First-principles data

* Br₃ClGeNa₂ in Immm, #71: BEEF-vdW mean atomic volume 31.9 Å3/atom